Task: estimate the DFT (LDA) result for Ga2InSb3 (space group P3m1).
Answer: cell volume per atom 29.8 Å^3/atom